1. CrTa₂B₂ (P4/mbm), holes in the valence band: r2SCAN + spin-orbit coupling (remark: The undoped crystal's own electrons and holes change the coefficient by 10 μV/K or more up to 10²¹ per cm³ at 300 K, up to 10²¹ at 600 K and up to 10²¹ at 900 K, and the second set's often at heavier doping and lower temperature too. Those values hang on the overlap, and on giving electrons and holes the same relaxation time. r2SCAN can close a real gap) thermopower at 300 K for a doping level of 1e+18 cm⁻³ 5 μV K⁻¹, thermopower at 300 K for a doping level of 1e+19 cm⁻³ 5 μV K⁻¹, thermopower at 300 K for a doping level of 1e+20 cm⁻³ 6 μV K⁻¹, thermopower at 300 K for a doping level of 1e+21 cm⁻³ 15 μV K⁻¹
2. BS2 (P21/c), electrons: r2SCAN + spin-orbit coupling thermopower at 300 K for a doping level of 1e+18 cm⁻³ -638 μV K⁻¹, thermopower at 300 K for a doping level of 1e+19 cm⁻³ -442 μV K⁻¹, thermopower at 300 K for a doping level of 1e+20 cm⁻³ -262 μV K⁻¹, thermopower at 300 K for a doping level of 1e+21 cm⁻³ -130 μV K⁻¹
3. pyrite-type platinum diantimonide, holes in the valence band: HSE06 + spin-orbit coupling thermopower at 300 K for a doping level of 1e+18 cm⁻³ 220 μV K⁻¹, thermopower at 300 K for a doping level of 1e+19 cm⁻³ 280 μV K⁻¹, thermopower at 300 K for a doping level of 1e+20 cm⁻³ 149 μV K⁻¹, thermopower at 300 K for a doping level of 1e+21 cm⁻³ 45 μV K⁻¹
4. FeSe2 (Pa-3), electrons: r2SCAN + spin-orbit coupling (remark: The undoped crystal's own electrons and holes change the coefficient by 10 μV/K or more up to 10¹⁹ per cm³ at 600 K and up to 10¹⁹ at 900 K, and the second set's often at heavier doping and lower temperature too. Those values hang on the gap, and on giving electrons and holes the same relaxation time. r2SCAN usually makes a gap too narrow. HSE06 gives these bands a gap of 1.55 eV) thermopower at 300 K for a doping level of 1e+18 cm⁻³ -352 μV K⁻¹, thermopower at 300 K for a doping level of 1e+19 cm⁻³ -168 μV K⁻¹, thermopower at 300 K for a doping level of 1e+20 cm⁻³ -51 μV K⁻¹
5. RuPS (P2₁/c), holes in the valence band: r2SCAN + spin-orbit coupling (remark: The undoped crystal's own electrons and holes change the coefficient by 10 μV/K or more up to 10¹⁸ per cm³ at 600 K and up to 10¹⁹ at 900 K, and the second set's often at heavier doping and lower temperature too. Those values hang on the gap, and on giving electrons and holes the same relaxation time. r2SCAN usually makes a gap too narrow. HSE06 gives these bands a gap of 1.23 eV) thermopower at 300 K for a doping level of 1e+18 cm⁻³ 527 μV K⁻¹, thermopower at 300 K for a doping level of 1e+19 cm⁻³ 331 μV K⁻¹, thermopower at 300 K for a doping level of 1e+20 cm⁻³ 155 μV K⁻¹, thermopower at 300 K for a doping level of 1e+21 cm⁻³ 74 μV K⁻¹
6. Rh2O3(II)-type gallia, holes in the valence band: r2SCAN + spin-orbit coupling thermopower at 300 K for a doping level of 1e+18 cm⁻³ 808 μV K⁻¹, thermopower at 300 K for a doping level of 1e+19 cm⁻³ 610 μV K⁻¹, thermopower at 300 K for a doping level of 1e+20 cm⁻³ 412 μV K⁻¹, thermopower at 300 K for a doping level of 1e+21 cm⁻³ 221 μV K⁻¹
7. stillwellite-type BaBAsO₅, holes in the valence band: r2SCAN + spin-orbit coupling thermopower at 300 K for a doping level of 1e+18 cm⁻³ 689 μV K⁻¹, thermopower at 300 K for a doping level of 1e+19 cm⁻³ 490 μV K⁻¹, thermopower at 300 K for a doping level of 1e+20 cm⁻³ 293 μV K⁻¹, thermopower at 300 K for a doping level of 1e+21 cm⁻³ 89 μV K⁻¹
8. Sr2IrNbO6 (C2/m), holes: r2SCAN + spin-orbit coupling (remark: The undoped crystal's own electrons and holes change the coefficient by 10 μV/K or more up to 10¹⁸ per cm³ at 900 K, and the second set's often at heavier doping and lower temperature too. Those values hang on the gap, and on giving electrons and holes the same relaxation time. r2SCAN usually makes a gap too narrow. HSE06 gives these bands a gap of 2.55 eV) thermopower at 300 K for a doping level of 1e+18 cm⁻³ 736 μV K⁻¹, thermopower at 300 K for a doping level of 1e+19 cm⁻³ 538 μV K⁻¹, thermopower at 300 K for a doping level of 1e+20 cm⁻³ 341 μV K⁻¹, thermopower at 300 K for a doping level of 1e+21 cm⁻³ 157 μV K⁻¹
9. MgAl₂H₈ (magnesium tetrahydroaluminate) (P3̄m1), electron transport: HSE06 + spin-orbit coupling thermopower at 300 K for a doping level of 1e+18 cm⁻³ -542 μV K⁻¹, thermopower at 300 K for a doping level of 1e+19 cm⁻³ -345 μV K⁻¹, thermopower at 300 K for a doping level of 1e+20 cm⁻³ -157 μV K⁻¹, thermopower at 300 K for a doping level of 1e+21 cm⁻³ -37 μV K⁻¹
10. InBi₃S₆ (R3m), electron transport: HSE06 + spin-orbit coupling thermopower at 300 K for a doping level of 1e+18 cm⁻³ -373 μV K⁻¹, thermopower at 300 K for a doping level of 1e+19 cm⁻³ -180 μV K⁻¹, thermopower at 300 K for a doping level of 1e+20 cm⁻³ -34 μV K⁻¹
11. ZrMo2O8 (C2/m), holes: r2SCAN + spin-orbit coupling thermopower at 300 K for a doping level of 1e+18 cm⁻³ 683 μV K⁻¹, thermopower at 300 K for a doping level of 1e+19 cm⁻³ 486 μV K⁻¹, thermopower at 300 K for a doping level of 1e+20 cm⁻³ 292 μV K⁻¹, thermopower at 300 K for a doping level of 1e+21 cm⁻³ 126 μV K⁻¹
12. hambergite (Be₂BO₄H), holes in the valence band: HSE06 + spin-orbit coupling thermopower at 300 K for a doping level of 1e+18 cm⁻³ 638 μV K⁻¹, thermopower at 300 K for a doping level of 1e+19 cm⁻³ 440 μV K⁻¹, thermopower at 300 K for a doping level of 1e+20 cm⁻³ 246 μV K⁻¹, thermopower at 300 K for a doping level of 1e+21 cm⁻³ 73 μV K⁻¹
13. Sr4BiNTe (I4mm), electrons: HSE06 + spin-orbit coupling thermopower at 300 K for a doping level of 1e+18 cm⁻³ -360 μV K⁻¹, thermopower at 300 K for a doping level of 1e+19 cm⁻³ -175 μV K⁻¹, thermopower at 300 K for a doping level of 1e+20 cm⁻³ -53 μV K⁻¹
14. ScNb3(PO4)6 (R3), holes: HSE06 + spin-orbit coupling (remark: The holes are so heavy that they may hop rather than move in bands, which the calculation assumes) thermopower at 300 K for a doping level of 1e+18 cm⁻³ 766 μV K⁻¹, thermopower at 300 K for a doping level of 1e+19 cm⁻³ 568 μV K⁻¹, thermopower at 300 K for a doping level of 1e+20 cm⁻³ 369 μV K⁻¹, thermopower at 300 K for a doping level of 1e+21 cm⁻³ 167 μV K⁻¹
15. HgCu₂SiTe₃S (Cm), holes in the valence band: r2SCAN + spin-orbit coupling (remark: The undoped crystal's own electrons and holes change the coefficient by 10 μV/K or more up to 10¹⁸ per cm³ at 300 K, up to 10¹⁹ at 600 K and up to 10²⁰ at 900 K, and the second set's often at heavier doping and lower temperature too. Those values, of which some even have their sign reversed, hang on the gap, and on giving electrons and holes the same relaxation time. r2SCAN usually makes a gap too narrow. HSE06 gives these bands a gap of 0.70 eV) thermopower at 300 K for a doping level of 1e+18 cm⁻³ 345 μV K⁻¹, thermopower at 300 K for a doping level of 1e+19 cm⁻³ 196 μV K⁻¹, thermopower at 300 K for a doping level of 1e+20 cm⁻³ 86 μV K⁻¹, thermopower at 300 K for a doping level of 1e+21 cm⁻³ 46 μV K⁻¹
16. TiGeO₄ (I4̄m2), holes in the valence band: r2SCAN + spin-orbit coupling thermopower at 300 K for a doping level of 1e+18 cm⁻³ 656 μV K⁻¹, thermopower at 300 K for a doping level of 1e+19 cm⁻³ 458 μV K⁻¹, thermopower at 300 K for a doping level of 1e+20 cm⁻³ 268 μV K⁻¹, thermopower at 300 K for a doping level of 1e+21 cm⁻³ 124 μV K⁻¹